Calculated properties

PdSi on 4H-SiC(000-1) by r²SCAN -> interface energy per unit area 1.54 J m⁻²
Rh(001)/rock salt-type LiCl(110) by r2SCAN+rVV10 with HSE06 band edges -> n-type Schottky barrier height 3.87 eV
junction between LaGaO3 and PbTiO3, coherently strained to (001)-oriented SrTiO3 by a dielectric-dependent hybrid+SOC (remark: this method failed a lab check: barrier for electrons) -> CBO (PbTiO3 − LaGaO3) -2.190 eV
LiCl(100) (Fm-3m) grown on RbNdO2(10-14) (R-3m) by r2SCAN+rVV10 -> W_sep 0.48 J m⁻², minimum atom–atom distance between film and substrate 1.83 Å, interface dipole Δ 1.31 eV
junction between InP and In0.375Al0.3125Ga0.3125As, coherently strained to (110)-oriented InP by HSE06+SOC -> CBO (In0.375Al0.3125Ga0.3125As − InP) 0.016 eV, VBO (InP − In0.375Al0.3125Ga0.3125As) -0.322 eV, theoretical band gap Eg of InP 1.384 eV, theoretical band gap Eg of In0.375Al0.3125Ga0.3125As 1.079 eV
P63/m Nb3Te4(10-10) on I41/a SrAu2O4(112) by r2SCAN+rVV10 -> minimum atom–atom distance between film and substrate 1.77 Å, interface dipole Δ -2.14 eV
ScSi on GaP(110) by r²SCAN -> interface energy per unit area -0.47 J m⁻²
Ta3Au on SiGe(110) by r²SCAN -> interface energy per unit area 0.79 J m⁻²
IrTe2 on 6H-SiC(0001) by r²SCAN -> interface energy per unit area 1.02 J m⁻²
junction between AgNbO3 and Ba0.5Ca0.5Hf0.75Ge0.25O3, coherently strained to (001)-oriented Ba0.5Ca0.5Hf0.75Ge0.25O3 by a dielectric-dependent hybrid+SOC (remark: this method failed a lab check: barrier for electrons) -> CBO (Ba0.5Ca0.5Hf0.75Ge0.25O3 − AgNbO3) 2.884 eV
Ni2In on InGaP2(110) by r2SCAN with HSE06 band edges (remark: this method failed its lab check) -> n-type Schottky barrier height 0.79 eV, p-type Schottky barrier height 0.95 eV
ScAl3(111) (Pm-3m) grown on Al4CO4(110) (Cmc21) by r2SCAN+rVV10 -> minimum atom–atom distance between film and substrate 1.80 Å, interface dipole Δ -0.03 eV
junction between GaAs1−xPx (x = 0.0625) and In0.3125Al0.6875As0.125P0.875, coherently strained to (001)-oriented GaAs by HSE06+SOC -> CBO (In0.3125Al0.6875As0.125P0.875 − GaAs0.9375P0.0625) -0.007 eV, VBO (GaAs0.9375P0.0625 − In0.3125Al0.6875As0.125P0.875) 0.714 eV, theoretical band gap Eg of GaAs0.9375P0.0625 1.354 eV, theoretical band gap Eg of In0.3125Al0.6875As0.125P0.875 2.061 eV
FeAs2(101) (Pnnm) grown on NiO(100) (Fm-3m) by r2SCAN+rVV10 -> minimum atom–atom distance between film and substrate 2.01 Å, interface dipole Δ 0.99 eV
R-3 Y6WO12(11-20) on R3m GeTe(11-20) by r2SCAN+rVV10 -> W_sep 0.88 J m⁻², minimum atom–atom distance between film and substrate 1.83 Å, interface dipole Δ -2.10 eV
LiNbO3(11-20) (R3c) on top of LiO(11-20) (P63/mmc) by r2SCAN+rVV10 with HSE06 band edges -> VBO (LiNbO3 − LiO) -1.06 eV, CBO (LiNbO3 − LiO) -0.39 eV